DFT results

CoZnZr in #63, uniaxial strain ∥ [001]: -1.6% by PBEsol => lowest zone-center optical phonon frequency (negative if imaginary) 129.2 1/cm
ordered Sn0.5Si2.5C in #38 by HSE06 => lowest zone-center optical phonon frequency (negative if imaginary) 94.28 1/cm
Ag3InSr2 in #8, at 1 gigapascals by r2SCAN => lowest zone-center optical phonon frequency (negative if imaginary) 62.73 1/cm
In4N3Sb in #160 by PET-MAD-S 1.6 (machine-learned potential) => lowest zone-center optical phonon frequency (negative if imaginary) 22.57 1/cm
AgCaISe in #166 by LDA => lowest zone-center optical phonon frequency (negative if imaginary) 29.71 1/cm
CsCu3O2 in P-3m1 by r2SCAN => lowest zone-center optical phonon frequency (negative if imaginary) 44.02 1/cm, directionally averaged lattice thermal conductivity κ_L at 300 K 1.274 W/(m K), lattice thermal conductivity perpendicular to the c axis at 300 K 1.640 W/(m K), c-axis κ_lat at 300 K 0.540 W/(m K), mean phonon thermal conductivity κ_ph at 300 K, excluding phonon-isotope scattering 1.286 W/(m K)
GaIn3SSe3 in #160 by HSE06+D3(BJ) => lowest zone-center optical phonon frequency (negative if imaginary) 22.22 1/cm
MgNa2Se4Zr in #10 by PBEsol => lowest zone-center optical phonon frequency (negative if imaginary) 48.49 1/cm
wurtzite InN in P63mc by vdW-DF2 => lowest zone-center optical phonon frequency (negative if imaginary) 82.77 1/cm
Al2MgSe4 in #121, (001) in-plane biaxial strain of +1.5% by r²SCAN+D3(BJ) => lowest zone-center optical phonon frequency (negative if imaginary) 95.55 1/cm, direction-averaged optical dielectric constant 5.019, zero-frequency electronic refractive index (directional average) 2.240, double refraction (n_e − n_o) -0.080
ZnRhF6 in R-3, +2.4% biaxial strain in the (0001) plane by r2SCAN => lowest zone-center optical phonon frequency (negative if imaginary) 128.1 1/cm
As2AuGe in #12, ε_biax = +1.5% in the (010) plane, all other strains zero by PBEsol => lowest zone-center optical phonon frequency (negative if imaginary) 36.84 1/cm
MgYZn4 in #191 by PBEsol => lowest zone-center optical phonon frequency (negative if imaginary) 79.08 1/cm
CaO in #194 by vdW-DF2 => lowest zone-center optical phonon frequency (negative if imaginary) 196.3 1/cm
C2MgN2S2 in #14, same cell size and shape as C2HgN2S2 by MACE-MPA-0+D3(BJ) (machine-learned potential) => lowest zone-center optical phonon frequency (negative if imaginary) -25.71 1/cm
BaMg3La2 in P4/mmm, -1.5% uniaxial strain along [110] by PBEsol => lowest zone-center optical phonon frequency (negative if imaginary) 59.60 1/cm